Computed values

## CrPtNi3 [C2/m], (100) surface, 19.0 Å film
hybrid DFT (HSE06) results
remark: doubtful: it includes the strain energy of another functional's geometry
surface energy σ: 1.9 J/m²